First-principles data

formula, symmetry, method, n-type DOS effective mass [m0], conduction band effective density of states Nc at 300 K [per cm³], energy distance from the lowest conduction band to the next [eV], mh* [m0], hole DOS mass mdh [m0], effective density of states in the valence band at 300 K [per cm³]
monoclinic Tl4GeS4, Cc, r2SCAN+rVV10, 1.2, 3.5e+19, 0.04, 2.3, 5.1, 2.9e+20